1. InAlO3 [C2/m], (100) surface, 12.8 Å film: PBE average nearest-neighbor distance ⟨dNN⟩ 1.862 Å, slab thickness between the outermost nuclei 10.61 Å, minimum nearest-neighbour distance 1.764 Å
2. NbMoN2 [Pmm2], W_Nb center, substituted fraction x = 1/8: r²SCAN density of states N(E) averaged over approximately EF ± 0.4 eV 0.405 states/eV per atom
3. Ga2AlPAs2 [P3m1], Sn_As center (next to 4 Ga), substituted fraction x = 1/8: r²SCAN substitution energy E_sub 1.92 eV
4. InSbSe3 [R3m], sheet, 2 layers: PET-MAD-S 1.6+D3(BJ) (machine-learned potential) cleavage energy Ecl 0.41 J/m^2
5. BaSrTiSnO6 [F-43m]: PBE (remark: doubtful) directional harmonic mean hole mass ⟨1/mh*⟩⁻¹ 1.125 m_e
6. InBTeF4 [F-43m], neutral V_In center, 28-atom cell, chemical potentials of the pure elements: PET-MAD-S 1.6 (machine-learned potential) E_f 3.12 eV
7. NbSiC2(11-20) slab [R3m], thickness t = 9.6 Å: PBE WF 3.94 eV
8. Cu(111) slab, thickness t = 16.8 Å: MEAM (force field) surface energy σ 1.17 J/m^2 [expt.: Cu (fcc, Fm-3m): mean surface energy = 1.75 J/m²]